Calculated properties

## rhombohedral TiBaO3, B on the O site, chemical potentials referenced to the elemental phases
rev-vdW-DF2 with HSE06 band edges results
remark: an unsure finite-size correction; not checked against measurements
formation energy with the Fermi level at midgap: 1.14 eV
stable charge state q at midgap EF: 5 e

## β-Si3N4 (space group No. 176), As on the Si site, chemical potentials referenced to the elemental phases
rev-vdW-DF2 with HSE06 band edges results
remark: not checked against measurements
formation energy with the Fermi level at midgap: 5.66 eV
stable charge state q at midgap EF: -1 e

## tetragonal TiPbO3 (space group No. 99), W on the Ti site, chemical potentials referenced to the elemental phases
r2SCAN with HSE06 band edges results
remark: not checked against measurements
formation energy with the Fermi level at midgap: 2.68 eV
stable charge state q at midgap EF: 2 e

## tetragonal GeO2, interstitial Al, chemical potentials referenced to the elemental phases
HSE results
remark: a lower state may be missing; not checked against measurements
formation energy with the Fermi level at midgap: -2.54 eV
stable charge state q at midgap EF: 3 e
ΔEf(q = +3) with the Fermi energy at the VBM: -8.24 eV

## ZrO2 (space group No. 29), Si on the Zr site, chemical potentials referenced to the elemental phases
rev-vdW-DF2 with HSE06 band edges results
remark: not checked against measurements
formation energy with the Fermi level at midgap: 4.34 eV
stable charge state q at midgap EF: 0.00 e

## β-SiC, Cu on the Si site, chemical potentials referenced to the elemental phases
rev-vdW-DF2 with HSE06 band edges results
remark: not checked against measurements
formation energy with the Fermi level at midgap: 5.18 eV
stable charge state q at midgap EF: 0.00 e

## anatase TiO2 (space group I41/amd), interstitial Na, with the pure elements as reservoirs
r2SCAN with HSE06 band edges results
remark: a lower state may be missing; not checked against measurements
formation energy with the Fermi level at midgap: -1.59 eV
stable charge state q at midgap EF: 1 e

## trigonal Te, interstitial P, chemical potentials referenced to the elemental phases
rev-vdW-DF2 with HSE06 band edges results
remark: an unsure finite-size correction; a lower state may be missing; not checked against measurements
formation energy with the Fermi level at midgap: 1.80 eV
stable charge state q at midgap EF: 1 e